DFT results

According to r²SCAN ΔSCF on r²SCAN+rVV10 geometries, a C atom (in C12H14O3Y; bonded to H, 2 C and Y; one of 6 alike) of the adsorbed product of the step O-Y(MeCp)2* + O3 → O-Y(MeCp)(MeCpO3)* (earlier: Y(MeCp)3 binds at O-H and loses MeCp as MeCpH) on α-cristobalite SiO2(101) with 4.9 single silanols per nm² (coverage 0.61 per nm²) (remark: not checked against measurements; the product may have lower forms) has a core-level C 1s binding-energy shift (relative to C bonded to H, 2 C and Y in gaseous Y(MeCp)3, C-C 1.41 Å, C-Y 2.72 Å) of -0.18 eV, an initial-state part of the C 1s shift (relative to C bonded to H, 2 C and Y in gaseous Y(MeCp)3, C-C 1.41 Å, C-Y 2.72 Å) of 0.28 eV and a final-state (screening) part of the C 1s shift (relative to C bonded to H, 2 C and Y in gaseous Y(MeCp)3, C-C 1.41 Å, C-Y 2.72 Å) of -0.46 eV.
According to PBEsol ΔSCF on r²SCAN+rVV10 geometries, a C atom (bonded to 2 H, N and C; C-N 1.46 Å, C-C 1.53 Å; one of 3 alike) of intact adsorbed Hf(NEtMe)4 on fluorinated monoclinic HfO2(-111), with 18.3 F per nm² (coverage 0.76 per nm²) (remark: not checked against measurements; the surface is metastable, as it has a lower form; a bond of the surface opens) has a carbon 1s core-electron binding energy shift (ΔCEBE) from C bonded to 2 H, N and C in gaseous tetrakis(ethylmethylamino)hafnium of 0.80 eV.